[r2SCAN+SOC] ordered Ta0.5Nb0.5W7 [Cmmm], neutral tantalum antisite on the tungsten site (site 2 of 6), 32-site supercell, all Δμ = 0 relative to the elemental phases (remark: doubtful: it includes the strain energy of another functional's geometry): formation energy = -0.37 eV
[HSE06] ZrV3Mo2N6 (zirconium vanadium molybdenum nitride) [P3m1], neutral zirconium vacancy defect, 48-site supercell, all Δμ = 0 relative to the elemental phases (remark: doubtful: it includes the strain energy of another functional's geometry): formation energy = 2.33 eV
[PBEsol] Ti4WC4N [R-3m], neutral nitrogen antisite on the carbon site (next to 3 Ti and 3 W), 40-site supercell, all Δμ = 0 relative to the elemental phases: formation energy = -1.39 eV
[rVV10] Nb2MoReSe8 (niobium molybdenum rhenium selenide) [Pmm2], neutral rhenium antisite on the niobium site (site 2 of 2), 24-site supercell, all Δμ = 0 relative to the elemental phases: formation energy = 1.18 eV
[LDA] Sr4SbP2 [I-42d], neutral P-on-Sb antisite, 28-atom cell, from the pure elements (remark: doubtful: it includes the strain energy of another functional's geometry): formation energy = 0.09 eV
[PBEsol] intermetallic IrCuAl2 [Cmme], neutral aluminum antisite on the copper site, 32-site supercell, all Δμ = 0 relative to the elemental phases: formation energy = 1.38 eV
[PET-OMat-S (machine-learned potential)] intermetallic Hf6RhSn2 [P-62m], neutral tin antisite on the hafnium site (13-fold site), 27-site supercell, all Δμ = 0 relative to the elemental phases: formation energy = 1.05 eV
[rVV10] ScHCl [R-3m], neutral hydrogen vacancy defect, 24-site supercell, all Δμ = 0 relative to the elemental phases: formation energy = 0.99 eV
[optPBE-vdW] ordered GaP0.125As0.875 [Fmm2], neutral gallium antisite on the arsenic site (site 2 of 3), 32-site supercell, all Δμ = 0 relative to the elemental phases (remark: doubtful: it includes the strain energy of another functional's geometry): formation energy = 1.66 eV
[PET-OMat-S (machine-learned potential)] HfTi2Te6 (hafnium titanium telluride), neutral hafnium vacancy defect in a sheet, 36-site supercell, all Δμ = 0 relative to the elemental phases: formation energy = 3.88 eV
[r2SCAN+rVV10] HfTa2NbN4 (hafnium tantalum niobium nitride) [P3m1], neutral tantalum vacancy defect (site 2 of 2), 32-site supercell, all Δμ = 0 relative to the elemental phases (remark: doubtful: it includes the strain energy of another functional's geometry): formation energy = 2.33 eV
[SG4] intermetallic Ag5Cu6Al [Cm], neutral silver antisite on the copper site (site 1 of 6), 36-site supercell, all Δμ = 0 relative to the elemental phases (remark: doubtful: it includes the strain energy of another functional's geometry): formation energy = 0.20 eV